DFT-PBEsol run on Pb4SnSe5 (I4/mmm), (100)-oriented surface, 6.4 Å thick film finished: average nearest-neighbor distance ⟨dNN⟩ = 2.846 angstrom, vertical distance between the film's topmost and bottommost nuclei = 4.218 angstrom, minimum distance between any two atoms = 2.727 angstrom
DFT-HSE06 run on wurtzite AlAs finished: calculated max. energy gap near EF = 2.457 eV, calculated E_gap (HOMO-LUMO) = 2.457 eV [lab value: AlAs (phase not stated): band gap 2.2 eV (at 0 or 4 K)]
SCAN run on Ca2MgWO6 (P21/c) (remark: doubtful: it includes the strain energy of another functional's geometry) finished: formation energy from the elements = -3.05 eV/atom
DFT (LDA) run on ZnSnO3 (C2/m) finished: electron effective mass m* = 0.22 m0
DFT-PBEsol run on RbMgH3 (Pm-3m) finished: average volume per atom = 13.4 Å^3/atom
DFT-PBEsol run on NaSbTe2 (R-3m), (11-20) surface, 8.7 Å film finished: valence band maximum below the vacuum level = 4.59 eV
LAK run on Al (Fm-3m), neutral hydrogen interstitial (H_{i}), 27-atom simulation cell (remark: doubtful) finished: density of states within about 0.4 eV of the Fermi energy = 0.382 states/eV per atom
DFT-PBEsol run on ordered Ge0.5Sn0.25Si0.25O2 (P1) finished: crystal density = 3.201 g/cm3, average nearest-neighbor distance ⟨dNN⟩ = 1.716 angstrom, lattice parameter a = 5.167 angstrom, lattice parameter b = 6.886 angstrom, unit cell dimension c = 7.074 angstrom, average distance d_avg from Si to the 4 nearest atoms = 1.633 angstrom
PET-OMAD-S (machine-learned potential) run on KCu3S2 (C2/m), (100)-oriented surface, 13.2 Å thick film finished: surface energy = 0.43 J/m²
DFT-r2SCAN run on Ga3Al2InSb6 (Cm) finished: calculated band-gap energy = 0.00 eV
DFT-PBEsol run on LaRu2P2 (I4/mmm), (101)-oriented surface, 11.4 Å thick film finished: work function = 4.68 eV
WC run on CoFe (R-3m), (11-20)-oriented surface, 7.5 Å thick film finished: density of states within about 0.2 eV of the Fermi energy = 1.237 states/eV per atom, spin polarization near the Fermi level = -53.39 %, highest spin moment of any atom = 2.892 μ_B